PBEsol run on Y2Co3Si (R-3m, #166), (01-12) facet, spin-paired calculation finished: surface energy per unit area = 1.69 J/m^2
r2SCAN run on La8ReZn7C8 (Cm, #8) finished: B0 = 71 GPa
r2SCAN+U+rVV10 run on CoCrTeO6 (P21212) finished: B0 = 69 GPa
RPBE run on Pt5Ge2 (C2/c, #15), (1 0 0) facet (remark: on (100), next to Pt) finished: RPBE energy barrier for dissociative chemisorption of CH4(g) = 1.46 eV, CH4 dissociation TS energy (RPBE) = 1.46 eV, RPBE energy of CH4 fragments coadsorbed on neighboring sites = 1.09 eV
r2SCAN run on Rb3BAs2 (C2/c, #15), (1 1 -1) facet finished: ionisation energy = 2.99 eV
r2SCAN+rVV10 run on Cu3In (P63/mmc, #194) finished: density ρ = 9.30 g/cc, energy above the convex hull of competing phases = 19 meV/atom, cohesive energy Ec = 3.78 eV per atom, electronic DOS g(EF) = 0.32 per eV per atom
r2SCAN+U run on Mg7FeSi4O16 (P-1) finished: heat of formation = -3.04 eV per atom
HSE06 run on B4PF9 (Pnma, #62) finished: computed Eg (direct) = 7.27 eV